First-principles data

With r2SCAN, we obtain for SrCu7Zn5 [Imm2] an imaginary part of the interband dielectric function at 3 eV of 7.7 and an imaginary part of the interband dielectric function at 5 eV of 4.9.
Calculations on trigonal SnCeNaCl6 [P-31c] with r2SCAN+U shifted to the HSE06 gap yield an energy at which direct absorption first reaches 1 per micrometre of 5.34 eV, a calculated absorption threshold measured from the band-gap energy of 1.15 eV, an energy at which direct absorption first reaches 10 per micrometre of 6.07 eV, an absorption coefficient at 589 nm from direct transitions of 0.00 per μm and an ideal solar cell efficiency for a 0.5 μm thick absorber with direct absorption only of 0.0 %.
Calculations on tetragonal In2PdY [I4mm] with r2SCAN yield a mean Bader atomic volume of yttrium of 16.4 Å3, a mean Bader atomic volume of palladium of 23.2 Å3 and a mean Bader atomic volume of indium of 23.7 Å3.
Calculations on tetragonal SnMgGeBr6 [P42nm] with r2SCAN+rVV10 yield a number of electrons in occupied 5s states per Sn atom of 2.0, a mean energy of the filled tin 5s states measured from the valence band edge of -5.11 eV, a number of electrons in occupied 5p states per Sn atom of 1.4, a number of electrons in occupied 4s states per Ge atom of 2.0, a mean energy of the filled germanium 4s states measured from the valence band edge of -6.61 eV and a number of electrons in occupied 4p states per Ge atom of 1.6.
With r2SCAN+rVV10, we obtain for trigonal Hg3GeSe2F6 [P-3m1] an energy above the ground-state hull of 59 meV/atom, an atomization energy per atom of 3.10 eV atom⁻¹, a theoretical density of 7.12 g cm⁻³ and a formation energy per atom including spin-orbit coupling of -1.684 eV atom⁻¹.
Calculations on rhombohedral RhY8Ge3Te4 [R-3m] with r2SCAN+rVV10 yield a minimum Y–Rh interatomic distance of 2.84 Å, a minimum Y–Ge interatomic distance of 2.87 Å and a minimum Y–Te interatomic distance of 3.13 Å.
Calculations on tetragonal PtCr2VN [P4/mmm] with r2SCAN yield a formation enthalpy of -0.7 eV atom⁻¹.
Calculations on UPuFeRu [F-43m] with r2SCAN yield an atomic volume of 17 Å³ per atom.